Simulation summary

Within r²SCAN+rVV10, the (01-15) facet of Ca<sub>2</sub>H<sub>3</sub>O<sub>6</sub>Ru [R3] (remark: may be polar) is found to have a surface energy γ of 0.87 J/m^2.
Within r2SCAN, NiRb<sub>2</sub>Se<sub>3</sub> [C2/m] is found to have a computed energy band gap of 0.17 eV.